Computed values

Cs2SnCl4Br2 (space group I4/mmm), (100) surface, 7.5 Å film
functional: HSEsol
ionization energy: 7.77 eV

cubic K₃Bi
functional: r2SCANh
calculated widest gap near the Fermi level: 1.054 eV
calculated gap between filled and empty levels: 1.054 eV